First-principles data

Task: estimate the LC-ωPBE-D3(BJ)/SMD//B3LYP-D4 result for the scission of the Si-N bond of Si(OH)3-NHSiH3 (a Si3N4 model cluster) by HF2⁻ in aqueous solution (no added explicit waters, c(etchant) = 1 mol dm⁻³, via an associative pathway) (remark: this method missed its lab check; with so few waters the separated reactants lie too high, so the etchant seems too reactive).
Answer: relative Gibbs energy of the pre-reactive complex (25 °C, separated reactants as zero) 0.6 kJ/mol, first transition-state free energy referenced to the reactants at infinite separation (silicon–fluorine bond formation, 25 °C) 33.8 kJ/mol, ΔG(INT1, adduct) at 25 °C relative to separated reactants 17.3 kJ/mol, ΔG of TS2 vs. separated reactants (H transfer, 25 °C) 42.2 kJ/mol, ΔG(separated reactants → adduct Int2) at 25 °C 10.9 kJ/mol and free energy of the third transition state (Si-N bond breaking) with respect to the isolated reactants at 25 °C 18.8 kJ/mol

Q: What does r2SCAN-D4/SMD//B3LYP-D4 give for the aqueous cleavage of the Si-O bond of Si(OSiH3)2(OH)-OH (a cluster model of SiO2) by H3PO4 with H3O⁺ (3 further explicit waters, etchant at 1 mol/L, its parts already together, associative path) (remark: this method missed its lab check)?
A: The relative Gibbs energy of the pre-reactive complex (25 °C, separated reactants as zero) is 24.7 kJ/mol, the first transition-state free energy referenced to the reactants at infinite separation (silicon–oxygen bond formation, 25 °C) is 73.6 kJ/mol, the ΔG(INT1, adduct) at 25 °C relative to separated reactants is 49.4 kJ/mol, the ΔG(separated reactants → adduct Int2) at 25 °C is 60.4 kJ/mol, the G_rel(TS2) at 25 °C (Si–O bond rupture, isolated reactants = 0) is 61.9 kJ/mol and the ΔG of the product complex vs. separated reactants (25 °C) is 16.8 kJ/mol.

Task: estimate the ωB97M-V/SMD//B3LYP-D4 result for the aqueous oxidation of the Si-Si bond of SiF2-Si on an edge of a ten-atom cage cut from silicon and capped with H, as on a (100) face (a cluster model of silicon) by peracetic acid with HF (3 further explicit waters, etchant at 1 mol/L, its parts already together, multistep oxidation) (remark: this method missed its lab check).
Answer: relative Gibbs energy of the pre-reactive complex (25 °C, separated reactants as zero) 20.0 kJ/mol, G(TS1) − G(separated reactants) for Si–O bond formation with H transfer at 25 °C 38.4 kJ/mol, relative Gibbs energy of the intermediate adduct (25 °C, separated reactants taken as zero) 38.0 kJ/mol, Gibbs free energy of TS2 (Si–O bond formation, Si–Si and O–O bond cleavage, 2 H transfers) relative to the separated reactants at 25 °C 57.8 kJ/mol and ΔG of the product complex vs. separated reactants (25 °C) -516.1 kJ/mol

Task: estimate the r2SCAN-D4/SMD//B3LYP-D4 result for the aqueous cleavage of the Zn-O bond of Zn(OH)(H2O)2-OGa(OH)2(H2O) (a cluster model of an oxide of In, Ga, Zn or Sn, such as IGZO or ITO) by H2O2 (keeping its O-O bond) (1 M etchant, 3 more waters treated explicitly, bond from the metal to the incoming group forms first) (remark: this method missed its lab check; includes the metal's uptake of water; the metal may hold too few waters; forms with a further bridge, which can be much lower, were left out).
Answer: relative Gibbs energy of the pre-reactive complex (25 °C, separated reactants as zero) -18.9 kJ/mol and ΔG of the product complex vs. separated reactants (25 °C) -4.3 kJ/mol

Task: estimate the LC-ωPBE-D3(BJ)/SMD//B3LYP-D4 result for the aqueous cleavage of the Si-Si bond of SiHF2-SiH3 (a cluster model of silicon) by water (helped by NH3) (3 further explicit waters, etchant at 1 mol/L, associative path) (remark: this method missed its lab check).
Answer: relative Gibbs energy of the pre-reactive complex (25 °C, separated reactants as zero) 27.4 kJ/mol, G_rel of the 1st TS (Si–O formation with 2-fold H transfer, 25 °C, separated reactants as reference) 22.6 kJ/mol, ΔG(INT1, adduct) at 25 °C relative to separated reactants -26.6 kJ/mol, free energy of the second transition state (Si–Si bond breaking) with respect to the isolated reactants at 25 °C 43.6 kJ/mol, ΔG(separated reactants → Int2) at 25 °C, with the bond cleaved and a new substituent on the central atom 30.9 kJ/mol and Gibbs free energy of TS3 (2 H transfers) relative to the separated reactants at 25 °C 33.7 kJ/mol

Task: estimate the ωB97M-V/C-PCM//B3LYP-D4 result for the aqueous cleavage of the Sn-O bond of SnF3-OSi(OH)3 (a cluster model of a silicate of Sn) by HCl (3 further explicit waters, etchant at 1 mol/L, its parts already together, a path on which the metal first binds the new group) (remark: this method missed its lab check; includes the metal's uptake of water; the metal may hold too few waters; forms with a further bridge, which can be much lower, were left out).
Answer: relative Gibbs energy of the pre-reactive complex (25 °C, separated reactants as zero) -110.0 kJ/mol, first transition-state free energy referenced to the reactants at infinite separation (tin–chlorine bond formation, 25 °C) -68.8 kJ/mol, ΔG of the first intermediate (bond unbroken, new non-aqua ligand on the metal) vs. separated reactants at 25 °C -145.3 kJ/mol, ΔG of TS2 vs. separated reactants (H transfer, 25 °C) -137.3 kJ/mol, Gibbs energy of the 2nd intermediate with respect to the infinitely separated reactants at 25 °C (bond retained, new group other than water coordinated to the metal) -142.2 kJ/mol and free energy of the third transition state (Sn-O bond breaking) with respect to the isolated reactants at 25 °C -102.9 kJ/mol

Task: estimate the PBE0-D3(BJ)/SMD//B3LYP-D4 result for HF2⁻-mediated Si–N bond scission in the SiCN model cluster SiF3-N(CH3)2 in water (with 3 extra explicit water molecules and 1 M etchant, via an associative route) (remark: this method missed its lab check).
Answer: relative Gibbs energy of the pre-reactive complex (25 °C, separated reactants as zero) 33.1 kJ/mol, G(TS1) − G(separated reactants) for Si–F bond formation with H transfer at 25 °C 43.0 kJ/mol, ΔG(INT1, adduct) at 25 °C relative to separated reactants -1.5 kJ/mol, Gibbs free energy of TS2 (2 H transfers) relative to the separated reactants at 25 °C 3.8 kJ/mol, ΔG(separated reactants → adduct Int2) at 25 °C -50.9 kJ/mol and ΔG(TS3, Si–F formation) vs. separated reactants at 25 °C -31.3 kJ/mol

Q: What does r2SCAN-D4/SMD//B3LYP-D4 give for the aqueous cleavage of the Ge-H bond of GeH3-H by OH⁻ with N(CH3)4⁺ (3 more waters included explicitly, 1 mol dm⁻³ etchant with its components already associated, proceeds associatively) (remark: this method missed its lab check)?
A: The relative Gibbs energy of the pre-reactive complex (25 °C, separated reactants as zero) is 20.9 kJ/mol, the ΔG(INT1, adduct) at 25 °C relative to separated reactants is 102.3 kJ/mol, the ΔG(separated reactants → Int2) at 25 °C, with the bond cleaved and a new substituent on the central atom is 94.0 kJ/mol and the ΔG of the product complex vs. separated reactants (25 °C) is 9.2 kJ/mol.

Q: What does r2SCAN-D4/SMD//B3LYP-D4 give for Ge–Ge bond cleavage by water in the Ge cluster model Ge(OH)2F-GeH3 in the aqueous phase (3 additional explicit water molecules, pure water, associative mechanism) (remark: this method missed its lab check)?
A: The relative Gibbs energy of the pre-reactive complex (25 °C, separated reactants as zero) is 12.9 kJ/mol, the G_rel of the 1st TS (Ge–O formation with 2-fold H transfer, 25 °C, separated reactants as reference) is 42.2 kJ/mol, the ΔG(INT1, adduct) at 25 °C relative to separated reactants is 41.4 kJ/mol, the free energy of the second transition state (Ge–Ge bond breaking) with respect to the isolated reactants at 25 °C is 149.1 kJ/mol and the ΔG(separated reactants → Int2) at 25 °C, with the bond cleaved and a new substituent on the central atom is 142.4 kJ/mol.

Q: What does r2SCAN-D4/SMD//B3LYP-D4 give for the aqueous cleavage of the Si-O bond of SiF3-OSiH3 (a cluster model of SiO2) by HF (1 further explicit water, etchant at 1 mol/L, associative path) (remark: this method missed its lab check)?
A: The relative Gibbs energy of the pre-reactive complex (25 °C, separated reactants as zero) is 17.1 kJ/mol, the G(TS1) − G(separated reactants) for Si–F bond formation with H transfer at 25 °C is 25.8 kJ/mol, the ΔG(INT1, adduct) at 25 °C relative to separated reactants is 22.7 kJ/mol, the ΔG of TS2 vs. separated reactants (H transfer, 25 °C) is 55.9 kJ/mol and the ΔG of the product complex vs. separated reactants (25 °C) is 16.9 kJ/mol.

Q: What does ωB97M-V/C-PCM//B3LYP-D4 give for the aqueous cleavage of the Sn-O bond of SnF3-OSi(OH)3 (a cluster model of a silicate of Sn) by F⁻ (3 further explicit waters, etchant at 1 mol/L, a path on which the metal first binds the new group) (remark: this method missed its lab check; includes the metal's uptake of water; the metal may hold too few waters; forms with a further bridge, which can be much lower, were left out)?
A: The relative Gibbs energy of the pre-reactive complex (25 °C, separated reactants as zero) is -164.5 kJ/mol, the G_rel of the 1st TS (Sn–F formation with 2-fold H transfer, 25 °C, separated reactants as reference) is -108.0 kJ/mol, the ΔG of the first intermediate (bond unbroken, new non-aqua ligand on the metal) vs. separated reactants at 25 °C is -187.9 kJ/mol, the ΔG of TS2 vs. separated reactants (H transfer, 25 °C) is -152.8 kJ/mol, the Gibbs energy of the 2nd intermediate with respect to the infinitely separated reactants at 25 °C (bond retained, new group other than water coordinated to the metal) is -166.5 kJ/mol and the ΔG of the product complex vs. separated reactants (25 °C) is -172.9 kJ/mol.

Q: What does r2SCAN-D4/SMD//B3LYP-D4 give for SiH3-OH(aq) hydrolysis via Si–O scission (3 additional explicit water molecules, pure water, associative mechanism) (remark: this method missed its lab check)?
A: The relative Gibbs energy of the pre-reactive complex (25 °C, separated reactants as zero) is 8.0 kJ/mol, the relative Gibbs energy of the intermediate adduct (25 °C, separated reactants taken as zero) is 79.4 kJ/mol and the ΔG of the product complex vs. separated reactants (25 °C) is 7.9 kJ/mol.

Q: What does PBE0-D3(BJ)/SMD//B3LYP-D4 give for the aqueous oxidation of the Si-Si bond of Si(OH)3-SiH2PH2 (a cluster model of phosphorus-doped silicon) by peracetic acid (3 further explicit waters, etchant at 1 mol/L, multistep oxidation) (remark: this method missed its lab check)?
A: The relative Gibbs energy of the pre-reactive complex (25 °C, separated reactants as zero) is 12.6 kJ/mol, the G(TS1) − G(separated reactants) for Si–O bond formation with H transfer at 25 °C is 75.0 kJ/mol, the ΔG(INT1, adduct) at 25 °C relative to separated reactants is 57.5 kJ/mol, the ΔG(separated reactants → adduct Int2) at 25 °C is 44.8 kJ/mol, the ΔG of TS3 relative to separated reactants (Si–O formation, Si–Si and O–O scission, H transfer, 25 °C) is 59.1 kJ/mol and the ΔG of the product complex vs. separated reactants (25 °C) is -515.9 kJ/mol.

Task: estimate the ωB97M-V/SMD//B3LYP-D4 result for neutral Si–Ge bond hydrolysis in Si(GeH3)(OH)2–GeH3 (SiGe cluster model) in water (2 additional explicit water molecules, pure water, associative mechanism) (remark: this method missed its lab check).
Answer: relative Gibbs energy of the pre-reactive complex (25 °C, separated reactants as zero) 10.0 kJ/mol, first transition-state free energy referenced to the reactants at infinite separation (silicon–oxygen bond formation, 25 °C) 54.9 kJ/mol, ΔG(INT1, adduct) at 25 °C relative to separated reactants 52.7 kJ/mol, G_rel(TS2) at 25 °C (Si–Ge bond rupture, isolated reactants = 0) 72.4 kJ/mol, ΔG(separated reactants → Int2) at 25 °C, with the bond cleaved and a new substituent on the central atom 71.2 kJ/mol and free energy of the H-transfer transition state TS3 relative to the isolated reactants at 25 °C 79.5 kJ/mol

Q: What does ωB97M-V/SMD//B3LYP-D4 give for the aqueous cleavage of the Ta-N bond of TaO(OH)2-NHTaO(OH)2 (a cluster model of the oxidised surface of a nitride of Ta) by acid hydrolysis with H3O⁺ (3 further explicit waters, etchant at 1 mol/L, hydrolysis) (remark: this method missed its lab check; includes the metal's uptake of water; the metal may hold too few waters; forms with a further bridge, which can be much lower, were left out)?
A: The relative Gibbs energy of the pre-reactive complex (25 °C, separated reactants as zero) is -132.2 kJ/mol, the ΔG_TS relative to the free reactants for Ta–N bond scission at 25 °C is -83.4 kJ/mol and the ΔG of the product complex vs. separated reactants (25 °C) is -175.0 kJ/mol.

Task: estimate the r2SCAN-D4/SMD//B3LYP-D4 result for the aqueous cleavage of the Si-H bond of Si-H at a corner of a ten-atom cage cut from silicon and capped with H, as on a (111) face (a cluster model of silicon) by acid hydrolysis with H3O⁺ (3 further explicit waters, etchant at 1 mol/L, direct path with no adduct) (remark: this method missed its lab check; probably too high, as the hydronium must stay beside the bond).
Answer: relative Gibbs energy of the pre-reactive complex (25 °C, separated reactants as zero) 33.4 kJ/mol, Gibbs free energy of activation for Si–O bond formation, Si–H bond cleavage and 2 H transfers at 25 °C relative to the separated reactants 165.0 kJ/mol and ΔG of the product complex vs. separated reactants (25 °C) -1.5 kJ/mol

Task: estimate the LC-ωPBE-D3(BJ)/SMD//B3LYP-D4 result for the aqueous cleavage of the Si-Si bond of SiF3-Si(OH)3 (a cluster model of silicon) by HF (3 further explicit waters, etchant at 1 mol/L, associative path) (remark: this method missed its lab check).
Answer: relative Gibbs energy of the pre-reactive complex (25 °C, separated reactants as zero) 23.1 kJ/mol, Gibbs energy of the first transition state relative to the separated reactants (Si-F forms, Si-O forms and H transfer, 25 °C) 50.9 kJ/mol, ΔG(INT1, adduct) at 25 °C relative to separated reactants 21.3 kJ/mol, Gibbs free energy of TS2 (Si–Si cleavage and H transfer) relative to the separated reactants at 25 °C 109.2 kJ/mol, ΔG(separated reactants → Int2) at 25 °C, with the bond cleaved and a new substituent on the central atom 91.2 kJ/mol and ΔG of the product complex vs. separated reactants (25 °C) -110.2 kJ/mol

Q: What does ωB97M-V/SMD//B3LYP-D4 give for Si–Si bond rupture in aqueous medium with HF as the etching species (silicon represented by the cluster SiF3–SiH2F) (with 3 extra explicit water molecules and 1 M etchant, via an associative route) (remark: this method missed its lab check)?
A: The relative Gibbs energy of the pre-reactive complex (25 °C, separated reactants as zero) is 5.6 kJ/mol, the Gibbs energy of the first transition state relative to the separated reactants (Si-F forms, Si-O forms and H transfer, 25 °C) is 31.1 kJ/mol, the relative Gibbs energy of the intermediate adduct (25 °C, separated reactants taken as zero) is 18.2 kJ/mol, the Gibbs free energy of TS2 (Si–Si cleavage and H transfer) relative to the separated reactants at 25 °C is 90.3 kJ/mol and the ΔG of the product complex vs. separated reactants (25 °C) is -130.2 kJ/mol.

Q: What does r2SCAN-D4/SMD//B3LYP-D4 give for the aqueous cleavage of the Sn-O bond of Sn(OH)3-OGa(OH)2(H2O) (a cluster model of an oxide of In, Ga, Zn or Sn, such as IGZO or ITO) by acid hydrolysis with H3O⁺ (3 further explicit waters, etchant at 1 mol/L, hydrolysis) (remark: this method missed its lab check; includes the metal's uptake of water; the metal may hold too few waters; forms with a further bridge, which can be much lower, were left out)?
A: The relative Gibbs energy of the pre-reactive complex (25 °C, separated reactants as zero) is -85.5 kJ/mol and the ΔG_TS relative to the free reactants for Sn–O bond scission at 25 °C is -37.8 kJ/mol.

Task: estimate the LC-ωPBE-D3(BJ)/SMD//B3LYP-D4 result for cleavage of the Si–C bond in Si(OSiH3)(OH)2-CH3, a molecular model of low-k organosilicate glass, by aqueous HF + H3O⁺ (3 more waters included explicitly, 1 mol dm⁻³ etchant with its components already associated, proceeds associatively) (remark: this method missed its lab check).
Answer: relative Gibbs energy of the pre-reactive complex (25 °C, separated reactants as zero) 25.8 kJ/mol, G(TS1) − G(separated reactants) for Si–F bond formation with H transfer at 25 °C 51.1 kJ/mol, relative Gibbs energy of the intermediate adduct (25 °C, separated reactants taken as zero) 29.9 kJ/mol, Gibbs energy at 25 °C of the second activated complex (Si–C bond scission and 2 hydrogen transfers) taking the separated reactants as zero 161.3 kJ/mol and ΔG of the product complex vs. separated reactants (25 °C) -76.4 kJ/mol

Task: estimate the LC-ωPBE-D3(BJ)/SMD//B3LYP-D4 result for the aqueous cleavage of the Si-Si bond of Si(SiH3)F2-SiH3 (a cluster model of silicon) by water (no further explicit waters, etchant at 1 mol/L, direct path with no adduct) (remark: this method missed its lab check).
Answer: relative Gibbs energy of the pre-reactive complex (25 °C, separated reactants as zero) 13.6 kJ/mol, transition-state Gibbs energy measured from the separated reactants, for formation of the Si-O bond, breaking of the Si-Si bond and transfer of H, 25 °C 152.8 kJ/mol and ΔG of the product complex vs. separated reactants (25 °C) -93.7 kJ/mol

Task: estimate the PBE0-D3(BJ)/SMD//B3LYP-D4 result for the aqueous-phase scission of the Si-C linkage by HF in the Si(CH3)(OH)2-CH3 cluster representing a low-κ SiCOH dielectric (dissociative route in 1 M etchant with 3 extra explicit solvent waters) (remark: this method missed its lab check).
Answer: relative Gibbs energy of the pre-reactive complex (25 °C, separated reactants as zero) 16.2 kJ/mol, Gibbs energy of the first transition state relative to the separated reactants (Si-C breaks and 3 H transfers, 25 °C) 158.7 kJ/mol, intermediate-state free energy ΔG measured from the separate reactants at 25 °C (bond ruptured, nothing bound in its place) 114.5 kJ/mol and ΔG of the product complex vs. separated reactants (25 °C) -90.8 kJ/mol

Q: What does ωB97M-V/SMD//B3LYP-D4 give for the aqueous oxidation of the Si-Ge bond of Si(GeH3)(OH)2-GeH3 (a cluster model of SiGe) by H2O2 (1 further explicit water, etchant at 1 mol/L, multistep oxidation) (remark: this method missed its lab check)?
A: The relative Gibbs energy of the pre-reactive complex (25 °C, separated reactants as zero) is 23.7 kJ/mol, the G_rel of the 1st TS (Si–O formation with 2-fold H transfer, 25 °C, separated reactants as reference) is 105.4 kJ/mol, the relative Gibbs energy of the intermediate adduct (25 °C, separated reactants taken as zero) is 72.4 kJ/mol, the G(TS2) − G(separated reactants) at 25 °C (TS2: Ge–O formation, Si–Ge and O–O cleavage, H transfer) is 87.9 kJ/mol and the ΔG of the product complex vs. separated reactants (25 °C) is -456.5 kJ/mol.

Q: What does ωB97M-V/SMD//B3LYP-D4 give for the aqueous cleavage of the Si-N bond of SiCl(OH)2-NHSiH3 (a cluster model of nitride with leftover Cl) by two HF (3 more waters included explicitly, 1 mol dm⁻³ etchant with its components already associated, proceeds associatively) (remark: this method missed its lab check)?
A: The relative Gibbs energy of the pre-reactive complex (25 °C, separated reactants as zero) is 26.6 kJ/mol, the G_rel of the 1st TS (Si–F formation with 2-fold H transfer, 25 °C, separated reactants as reference) is 48.2 kJ/mol, the ΔG(INT1, adduct) at 25 °C relative to separated reactants is 11.5 kJ/mol, the ΔG of TS2 vs. separated reactants (H transfer, 25 °C) is 15.9 kJ/mol, the ΔG(separated reactants → adduct Int2) at 25 °C is -18.8 kJ/mol and the free energy of the third transition state (Si-N bond breaking) with respect to the isolated reactants at 25 °C is 1.3 kJ/mol.